| Compound | Symmetry | Functional | Remark | Result |
|---|---|---|---|---|
| BaSrCa3V3O13 | No. 147 | r²SCAN+U | - | largest site-resolved magnetic moment 0.88 μ_B; μ_0M_s 0.00 T; lowest energy among non-FM spin configurations, referenced to FM -5 meV per magnetic atom |
| Ba2Ag2O5 | P42/m | DFT (r2SCAN) | the magnetic order is undecided | largest site-resolved magnetic moment 0.33 μ_B; μ_0M_s 0.01 T; Fermi-level spin polarization magnitude 33 %; lowest energy among non-FM spin configurations, referenced to FM 1 meV per magnetic atom |
| Fe2Pd | No. 227 | DFT (r2SCAN) | - | largest site-resolved magnetic moment 2.91 μ_B; μ_0M_s 1.77 T; Fermi-level spin polarization magnitude 53 %; lowest energy among non-FM spin configurations, referenced to FM 184 meV per magnetic atom |
| Be4PaN4 | No. 125 | DFT (r2SCAN) | the magnetic order is undecided | largest site-resolved magnetic moment 0.82 μ_B; μ_0M_s 0.14 T; lowest energy among non-FM spin configurations, referenced to FM 1 meV per magnetic atom |